Simulation summary

Within DFT (PBEsol), the hexagonal lithium bismuthide(0001) surface in P6$_3$/mmc (16.9 Å slab) is found to have an electron affinity χ of 2.42 eV. Within WC, a (001) film of Na3PS4 (about 14 Å thick (on the ordered crystal's own axes), with Se for the outermost S) is found to have an electron affinity χ of 3.63 eV. Within DFT (PBE), the trigonal Mg$_2$SSe(11-20) surface in P3m1 (4.1 Å slab) is found to have an electron affinity χ of 3.18 eV. Within DFT (PBE), the alpha-cristobalite silica(100) surface in P4$_1$2$_1$2 (7.5 Å slab) is found to have an electron affinity χ of 1.99 eV. Experimentally, SiO2 (amorphous) has an electron affinity of 0.9 eV (300 K, approximate). the rhombohedral SnSi$_3$(11-20) surface in R3m (6.1 Å film with H-terminated surfaces) was studied in HSE06@PBE, where its electron affinity χ equals 3.12 eV. A 2D sheet of hexagonal InGaSe$_2$ in P6$_3$mc (3 layers thick) was studied in HSE06@PBE (remark: doubtful), where its electron affinity χ equals 4.66 eV. A 2D sheet of trigonal platinum disulfide in P-3m1 (1 monolayer) was studied in HSE06 hybrid DFT, where its electron affinity χ equals 4.32 eV. A 2D sheet of Ga$_6$TeSe$_5$ was studied in DFT (PBE) (remark: doubtful), where its electron affinity χ equals 3.86 eV. The (001) surface of rock-salt ScN in Fm-3m (6.7 Å film) was studied in DFT (PBE), where its electron affinity χ equals 3.37 eV. A neutral Ge vacancy defect in a sheet of germanium disulfide (36-atom supercell) was studied in HSE06 hybrid DFT, where its electron affinity χ equals 4.91 eV. Within HSE06 hybrid DFT, the rhombohedral MgCdZn$_2$S$_4$(11-20) surface in R3m (9.8 Å slab) is found to have an electron affinity χ of 3.27 eV. A sheet of 1T-PtSe2 in P-3m1 (1 layer) was studied in r2SCAN+SOC, where its electron affinity χ equals 4.36 eV. the rhombohedral Zn$_5$S$_4$Se(11-20) surface in R3m (7.8 Å slab) was studied in PW91, where its electron affinity χ equals 3.54 eV. Within DFT (PBE), the hexagonal hafnium silicate(10-10) surface in P6$_3$mc (5.1 Å slab) is found to have an electron affinity χ of 3.03 eV. A sheet of MnBi2Te4 in R-3m (1 layer) was studied in rSCAN, where its electron affinity χ equals 3.97 eV. Within PBE+D3(BJ), the monoclinic LiCa$_4$GaAs$_4$(010) surface in Cm (6.4 Å slab) is found to have an electron affinity χ of 3.20 eV. the trigonal lanthanum oxyselenide(11-20) surface in P-3m1 (6.1 Å slab) was studied in PBE+D3(BJ), where its electron affinity χ equals 1.89 eV. the trigonal In$_3$AsSb$_2$(11-20) surface in P3m1 (6.8 Å slab) was studied in DFT (PBEsol), where its electron affinity χ equals 4.50 eV. Within revTPSS, a (110) film of BaTe (about 10 Å thick, with Pb for the outermost Ba) is found to have an electron affinity χ of 4.44 eV. Within DFT (PBE), the monoclinic Li$_2$CrO$_3$(010) surface in Cc (8.4 Å slab) is found to have an electron affinity χ of 4.73 eV. Within optB86b-vdW, a 2D sheet of rucklidgeite (PbBi$_2$Te$_4$) in R-3m (2 layers thick) is found to have an electron affinity χ of 4.54 eV. the rhombohedral Sn$_5$SSe$_4$(11-20) surface in R-3m (4.2 Å slab) was studied in DFT (PBEsol), where its electron affinity χ equals 3.64 eV. Within HSEsol, a neutral Bi vacancy defect in a sheet of bismuth selenide (35-atom supercell) (remark: doubtful) is found to have an electron affinity χ of 6.42 eV. the monoclinic Ga$_6$PAs$_5$(010) surface in Cm (12.1 Å slab) was studied in HSE06@PBE, where its electron affinity χ equals 3.70 eV. Within HSE06@PBE, the beta-germanium nitride(0001) surface in P6$_3$/m (4.6 Å slab) is found to have an electron affinity χ of 5.36 eV. A 2D sheet of monoclinic In$_3$GaTeSe$_3$ in Cm (2 layers thick) was studied in PBE+D3(BJ) (remark: doubtful), where its electron affinity χ equals 4.66 eV. A 2D sheet of orthorhombic GeAsSe in Pnna (1 monolayer) was studied in PBE+D3(BJ), where its electron affinity χ equals 3.74 eV. the orthorhombic bismuth selenochloride(001) surface in Pnma (15.0 Å slab) was studied in DFT (PBEsol), where its electron affinity χ equals 4.32 eV. A sheet of SnGeSe2 in Pmc21 (2 layers) was studied in HSE06@PBE (remark: doubtful), where its electron affinity χ equals 3.76 eV. Within HSE06 hybrid DFT, an isolated sheet of GeBiSbTe4 in R3m (1 monolayer) (remark: doubtful) is found to have an electron affinity χ of 4.09 eV. Within DFT (PBE), the tetragonal hafnium oxide(100) surface in P4$_2$/nmc (10.8 Å slab) (remark: doubtful: the cells may differ in a second way, such as a distortion that only some of them made, so their differences needn't come from the stated change) is found to have an electron affinity χ of 1.96 eV. As measured, HfO2 (phase not stated) has an electron affinity of 2.5 eV. Within DFT (PBEsol), the orthorhombic Pb$_3$HgSeTe$_3$(010) surface in Amm2 (12.1 Å slab) is found to have an electron affinity χ of 3.88 eV.